{"formula": "cubic diamond (C)", "case": "substitutional Sb, +1 charge state, 1 × 10²⁰ defects per cm³, excluding phonon scattering by free carriers", "xc": "r2SCAN + T-matrix and Boltzmann transport", "remark": "this method missed its lab check on dopants that give free carriers", "average inverse relaxation time for phonon-defect scattering at 4 THz (mass term only) [ns⁻¹]": 6.7, "average inverse relaxation time for phonon-defect scattering at 6 THz (mass term only) [ns⁻¹]": 130, "average inverse relaxation time for phonon-defect scattering at 8 THz (mass term only) [ns⁻¹]": 890, "average inverse relaxation time for phonon-defect scattering at 12 THz (mass term only) [ns⁻¹]": 100, "average inverse relaxation time for phonon-defect scattering at 16 THz (mass term only) [ns⁻¹]": 60, "average inverse relaxation time for phonon-defect scattering at 24 THz (mass term only) [ns⁻¹]": 76}
{"formula": "the Σ51 (117)[1-10] symmetric tilt grain boundary in CsCl-type NiAl", "xc": "GGA-PBEsol", "remark": "not checked against measurements", "work of separation [J/m²]": 4.02}
{"formula": "intermetallic Ag2ScAl", "sg": "Fm-3m", "case": "geometry optimized at the r²SCAN level", "xc": "LAK + Boltzmann transport with a constant mean free path", "remark": "not checked against measurements", "orbital contribution to the transverse MR ratio (3-axis avg., B·λ = 100 T·nm) [%]": 0.92, "orbital contribution to the transverse MR ratio (3-axis avg., B·λ = 1000 T·nm) [%]": 46, "three-axis-averaged longitudinal orbital magnetoresistance at Bλ = 100 T·nm [%]": 0.40, "three-axis-averaged longitudinal orbital magnetoresistance at Bλ = 1000 T·nm [%]": 6.4}
{"formula": "intermetallic LiIr", "sg": "P-6m2", "case": "geometry optimized at the r²SCAN level", "xc": "PBEsol + Boltzmann transport with a constant mean free path", "remark": "not checked against measurements", "orbital contribution to the transverse MR ratio (3-axis avg., B·λ = 100 T·nm) [%]": 0.33, "orbital contribution to the transverse MR ratio (3-axis avg., B·λ = 1000 T·nm) [%]": 14, "three-axis-averaged longitudinal orbital magnetoresistance at Bλ = 100 T·nm [%]": 0.12, "three-axis-averaged longitudinal orbital magnetoresistance at Bλ = 1000 T·nm [%]": 0.97}
{"formula": "polar orthorhombic HfO2 (space group 29) with cation-site In at 6.25% and compensating O vacancies on 1.56% of the O sublattice", "case": "(111) epitaxial film, +2% biaxial strain, alloy modeled by one Hf30In2O63 SQS", "xc": "GGA-PBEsol", "remark": "not checked against measurements", "cell length a [Å]": 5.284, "unit-cell parameter b [Å]": 5.069, "c-axis length [Å]": 5.086}
{"formula": "amorphous oxide with a metal composition of In:Ga:Zn = 1:3:2", "case": "Ga atom (bonded to 4 O at 1.80 to 1.85 Å), quenched sample no. 2, free of defects", "xc": "LAK on r2SCAN geometries", "remark": "such values missed their lab check; a learned potential made the glass", "⁷¹Ga QCC (C_Q) [MHz]": -13.3}
{"formula": "amorphous oxide with a metal composition of In:Ga:Zn = 3:1:2", "case": "O atom (bonded to 2 In, 1 Ga and 1 Zn; 2.67 Å from the defect) at an O vacancy holding two H (charge +2; as one H on metal and a hydroxyl; the missing O was bonded to 4 In; nearest metals In at 2.0 Å, In at 2.2 Å, In at 2.3 Å, In at 2.5 Å and Ga at 3.5 Å)", "xc": "r²SCAN", "remark": "such values missed their lab check; a learned potential made the glass; includes a lasting rearrangement of the glass; the sign means little, as η is near 1", "¹⁷O quadrupolar coupling constant C_Q [MHz]": -3.68, "asymmetry ηQ of the quadrupole coupling tensor": 0.95}
{"formula": "HCOOH adsorbed on Mo(110) with an O precoverage of 10.7 nm⁻²", "case": "lateral cell area: 1.12 nm²", "xc": "RPBE//rev-vdW-DF2", "remark": "the same calculation in rev-vdW-DF2 missed its lab check on clean surfaces; the layer rearranges into a lower form than its reference", "E_ads (negative if bound) [eV]": -0.15, "E_ads − E_ads(clean surface), positive if weaker [eV]": 0.52}
{"formula": "alpha-Ga2O3", "case": "Ga-site Ag", "xc": "r²SCAN", "silver Bader net charge at a total defect charge of +2 [e]": 1.55, "silver Bader net charge at a total defect charge of +1 [e]": 1.40, "silver Bader net charge at a total defect charge of 0 [e]": 1.25, "silver Bader net charge at a total defect charge of -1 [e]": 1.00, "silver Bader net charge at a total defect charge of -2 [e]": 0.61}
{"formula": "Si0.5Ge0.5(100)(2×1) with one H per dimer atom", "case": "etch step (*Ge)SiF3 + HF(g) → *GeH + SiF4(g) (HF breaking the last Si-Ge back bond; once the site has reacted with 2 HF), site with one Si atom initially bonded to three F (1.58, 1.59, 1.59 Å) and one Ge (2.37 Å), 1.22 nm² surface cell", "xc": "transition-state theory on ωB97M-V//r2SCAN+rVV10 with a CCSD(T) cluster correction", "remark": "r2SCAN+rVV10 missed its lab check on barriers; one random arrangement of the alloy", "log10 of the reaction rate per free site (s⁻¹) from the gas at 1 Torr and 25 °C": -21.8, "log10 of the reaction rate per free site (s⁻¹) from the gas at 1 Torr and 250 °C": -11.4, "log10 of the reaction rate per free site (s⁻¹) from the gas at 1 Torr and 600 °C": -5.7, "log10 k_ads→TS (s⁻¹) at 25 °C, adsorbed state as reactant": -16.1, "log10 k_ads→TS (s⁻¹) at 250 °C, adsorbed state as reactant": -4.2}
{"formula": "Mo(CO)6 on F-terminated monoclinic HfO2(-111), 18.3 F per nm²", "case": "undissociated, 0.76 molecules/nm²", "xc": "HSE06-D3//r2SCAN+rVV10", "remark": "not checked against measurements; the surface is metastable, as it has a lower form; a bond of the surface opens", "adsorption energy E_ads (negative = exothermic) [eV]": -0.80}
{"formula": "β-Si3N4", "sg": "P6_3/m", "case": "Si-site Ga, -1 charge state, 1 × 10²⁰ defects per cm³, excluding scattering by free carriers, isotropic average", "xc": "r2SCAN + T-matrix and Boltzmann transport", "remark": "this method missed its lab check on dopants that give free carriers; the defect's scattering is probably a little low; this method makes the pure crystal's conductivity far too high", "thermal resistivity increment ΔW (300 K) [m K/kW]": 5.8}